Calculated properties

a-HfO2 (6.7 OH/nm²), reaction O-H* + HfCl4 → O-HfCl3* + HCl at a full inhibitor layer of dichlorodimethylsilane (bound by SiMe2Cl2 + H* → SiC2H6Cl* + HCl; 3.3 per nm²), less one molecule per cell,, 1.19 nm² slab cell, gas phase at 10 Pa; transition-state theory on ωB97M-V//r2SCAN+rVV10 (remark: not checked against measurements; one patch of a glass that a learned potential made; with estimated vibrations); Arrhenius activation energy at 250 °C, relative to the adsorbed state: 1.26 eV; log10 of the rate constant from the adsorbed state in s⁻¹ at 250 °C: 1.0; log10 of the reverse rate constant in s⁻¹ at 250 °C: 8.9; base-10 logarithm of the reactive sticking coefficient, 250 °C: -3.6